DFT results

Compound & Symmetry & Theory & ΔE$_{f}$ [eV atom⁻¹] \\
\hline
monoclinic Re$_{3}$S$_{5}$Te & Cm, No. 8 & HSE06+D3(BJ) & -0.39 \\